Computed values

Q: What does r²SCAN give for the Mo impurity in Cu?
A: The change in stacking fault energy per unit solute concentration is 0.808 mJ/m² per at.%, the pure-metal stacking-fault energy is 51.1 mJ/m² and the lattice volume expansion per solute atom is 5.63 Å³.